compound, space group, case, method, result, experiment
Sr(NO2)2·H2O, P21, -, r²SCAN shifted to the HSE06 gap, refractive index n for 589 nm light polarised at 27° to the c axis 1.57; nb(589 nm) 1.60; index of refraction at 18° to the a-axis for a wavelength of 589 nm 1.65, "Sr(NO2)2(H2O) (monoclinic): refractive index 1.588 (at 589 nm, single value given)"
ScIrSn, P-62m, -, r2SCAN, "Sc 3d electron count per atom (filled states) 1.8; scandium 3d band centre (filled states only, Fermi level at zero) -2.21 eV; Ir 5d electron count per atom (filled states) 8.2; iridium 5d band centre (filled states only, Fermi level at zero) -2.62 eV; Sn 5s electron count per atom (filled states) 1.4; tin 5s band centre (filled states only, Fermi level at zero) -8.10 eV", -
La4SnSbS2, P2/m, Sb-121 Mossbauer data, r²SCAN+rVV10, Sb Mössbauer isomer shift with respect to InSb 1.12 mm/s; nuclear quadrupole coupling constant of antimony -1.16 mm/s; electric field gradient Vzz at Sb 2.65 ×10²¹ V/m²; asymmetry parameter of the electric field gradient at Sb 0.43, -
Hf9Mo4Fe, P63/mmc, -, r2SCAN, Fe atomic magnetic moment μ(Fe) 0.95 μB, -
ZrTi2Cu, Immm, -, r2SCAN, shortest Ti–Cu bond length 2.68 Å; shortest Zr–Cu bond length 2.79 Å, -
EuPt4In, F-43m, -, r2SCAN, atomic volume 19 A^3/atom, -
C6H9CdCl2N3S, P-1, -, r²SCAN+rVV10, average Cd Bader charge 1.16 e; average C Bader charge 0.29 e; average N Bader charge -1.00 e; average H Bader charge 0.16 e; average S Bader charge -0.01 e; average Cl Bader charge -0.67 e, -
Zn2P2Se6, C2/m, -, r²SCAN+rVV10 shifted to the HSE06 gap, calculated absorption threshold measured from the band-gap energy 0.60 eV; energy at which direct absorption first reaches 10 per micrometre 3.24 eV; direct optical absorption coefficient α at λ = 589 nm 0.00 per μm; limiting efficiency of a 0.5-micrometre-thick solar cell based on the direct absorption spectrum 6.4 %, -
BaCuGa2Si, Imm2, -, r2SCAN, average interband dielectric loss factor ε″ over the 800–2500 nm band 26, -
Ba7I2Cl12, P-6, -, r²SCAN+rVV10, Ba 5p electron count per atom (filled states) 6.0; occupied Ba 5p band centre relative to the VBM -10.96 eV; I 5p electron count per atom (filled states) 5.7; occupied I 5p band centre relative to the VBM -0.40 eV; Cl 3p electron count per atom (filled states) 5.8; occupied Cl 3p band centre relative to the VBM -1.60 eV, -
Ti5Co7, P-3m1, -, r2SCAN, bulk modulus B 163 GPa, -
benitoite-type BaTiSi3O9, -, -, r²SCAN shifted to the HSE06 gap, static refractive index n(0) 1.73; high-frequency dielectric constant ε∞ 2.99; real refractive index (589 nm) 1.76; long-wavelength birefringence 0.018; birefringence Δn at 589 nm 0.022; Abbe's number 39, "refractive index 1.76 (benitoite, at 589 nm, single listed value), size of the birefringence 0.047 (benitoite, natural mineral)"
lithium nitrate (LiNO3), R-3c, -, r2SCAN, hole effective mass in the ab plane 2.9 m0; c-axis hole effective mass 37 m0, -
CuTi4S8, R-3m, -, r2SCAN, average Cu Bader charge 0.71 e; average Ti Bader charge 1.82 e; average S Bader charge -1.00 e, -
La2Ir, Pnma, -, r2SCAN, "unscreened Drude ħω_p 2.22 eV; minimum principal-axis bare plasma energy ħω_p,min 2.15 eV; energy of the lowest-lying plasmon 10.98 eV; negative of the ratio of the real to the imaginary part of the permittivity at 633 nm 0.39; opaque-surface solar absorptance α_sol 47 %; visible light transmission (VLT) through a 10 nm film 47 %", -
KMnF4, P21/c, -, r²SCAN+U, conduction-band effective mass 11.00 m0, -